Simulation summary

| crystal | symmetry | theory | theoretical bandgap energy [eV] |
|---|---|---|---|
| As2RaSn2 | R-3m | rev-vdW-DF2 | 0.0 |
| F5K2Ni | Immm | r2SCAN+U | 1.7 |
| ordered MnSe0.5S0.5 | R-3m | r2SCAN+rVV10 | 1.5 |
| S4Ta2Zn | Pnnm | HSE06 | 0.6 |
| EuF3Rb | Pnma | PBE | 0.0 |
| K2O6RuSb | P23 | r2SCAN | 1.1 |
| AuCl6Cs2Li | C2/m | r2SCAN+rVV10 | 0.9 |
| BCoNb | I4/mmm | r2SCAN | 0.0 |